Calculated properties

compound, symmetry, functional, result
C2H4F2O6Pb2S2, "C2/c, #15", r2SCAN+rVV10 shifted to the HSE06 gap, index of refraction along b at a wavelength of 589 nm 1.81; RI at 589 nm (5° from the c axis) 1.82; refractive index at 589 nm nearly normal to the bc plane 1.83
PmScS3, "Pnma, #62", r2SCAN shifted to the HSE06 gap, index of refraction for a-polarized light (589 nm) 2.85; index of refraction along b at a wavelength of 589 nm 2.76; refractive index along the c axis at 589 nm 2.78
Rb2Ni3PdF12, R-3m, r2SCAN+U shifted to the HSE06 gap, refractive index for 589 nm light polarised normal to the c axis 1.84; refractive index along the c axis at 589 nm 1.92
AgC3O2N4H3, "P-1, #2", r2SCAN+rVV10 shifted to the HSE06 gap, "n (λ = 589 nm, E at 45° to a) 1.67; 589 nm refractive index along an indicatrix axis inclined at 35° to b 1.79; refractive index at 589 nm for light polarized in a second direction, also 45° from a 1.93"
RbNaFe2I8, P-3, r2SCAN+U+rVV10 shifted to the HSE06 gap, refractive index for 589 nm light polarised normal to the c axis 2.39; refractive index along the c axis at 589 nm 2.37
TlPd2Se3, "P-3m1, #164", r2SCAN shifted to the HSE06 gap, refractive index for 589 nm light polarised normal to the c axis 4.18; refractive index along the c axis at 589 nm 3.36
LaBiIn2Se4, P2/m, r2SCAN+rVV10 shifted to the HSE06 gap, refractive index along the c axis at 589 nm 4.63; n(589 nm) for E ⊥ bc 4.69; index of refraction along b at a wavelength of 589 nm 4.82
BaCaBiI, "R-3m, #166", r2SCAN shifted to the HSE06 gap + spin-orbit coupling, refractive index for 589 nm light polarised normal to the c axis 3.17; refractive index along the c axis at 589 nm 2.84
scandium(III) tellurite (Sc2(TeO3)3), "P2_1/c, #14", r2SCAN shifted to the HSE06 gap, RI at 589 nm (6° from the c axis) 2.00; refractive index at 589 nm nearly normal to the bc plane 2.07; index of refraction along b at a wavelength of 589 nm 2.07
Bi3GaSe6, "Cmc2_1, #36", r2SCAN shifted to the HSE06 gap + spin-orbit coupling, index of refraction for a-polarized light (589 nm) 4.48; index of refraction along b at a wavelength of 589 nm 4.42; refractive index along the c axis at 589 nm 4.32
CsYbI3, "Pnma, #62", r2SCAN+rVV10 shifted to the HSE06 gap, index of refraction for a-polarized light (589 nm) 1.88; index of refraction along b at a wavelength of 589 nm 1.89; refractive index along the c axis at 589 nm 1.88
K2YbMoO4(PO4), "Ibca, #73", r2SCAN shifted to the HSE06 gap, index of refraction for a-polarized light (589 nm) 1.64; index of refraction along b at a wavelength of 589 nm 1.68; refractive index along the c axis at 589 nm 1.65
Na2MgSn, "P6_3/mmc, #194", r2SCAN shifted to the HSE06 gap, refractive index for 589 nm light polarised normal to the c axis 4.94; refractive index along the c axis at 589 nm 3.31
Ge2Nb2O7, "P2_1, #4", r2SCAN shifted to the HSE06 gap, "n (λ = 589 nm, E at 17° to a) 2.36; index of refraction along b at a wavelength of 589 nm 2.40; RI at 589 nm (11° from the c axis) 2.49"
CsWCl6, C2/c, r2SCAN+U+rVV10 shifted to the HSE06 gap, RI at 589 nm (3° from the c axis) 2.29; index of refraction along b at a wavelength of 589 nm 2.33; refractive index at 589 nm nearly normal to the bc plane 2.37
Tl2CeP2S7, "P2_1/c, #14", r2SCAN+rVV10 shifted to the HSE06 gap, "RI at 589 nm (17° from the c axis) 2.24; index of refraction along b at a wavelength of 589 nm 2.32; n (λ = 589 nm, E at 35° to a) 2.35"